Q: What does r2SCAN+rVV10 give for the band of the bend of OH bonded to Si (mixed with the Si-O stretch of OH bonded to Si; 2 modes per cell) at the reacting site before the step O-HfCl3* + NH3 → O-HfCl2(NH2)* + HCl (earlier: HfCl4 binds at O-H and loses Cl as HCl) on alpha-cristobalite SiO₂ (101) surface carrying 4.9 × 10¹⁴ single silanols/cm² (1.6 nm² cell)?
A: The share of the named motion in the band is 75 %.

Q: What does r2SCAN+rVV10 give for the band of the twist of BH2 bonded to two Si (mixed with the wag of H bonded to B and Si; one mode per cell) at the reacting site after the step B2H6(g) → BH3* + BH3(g) (at the two atoms of one dimer (bare Si and bare Si)) on (2×1) Si(001) with H termination everywhere else (2.4 nm² cell) (remark: the product may have lower forms)?
A: The share of the named motion in the band is 58 %.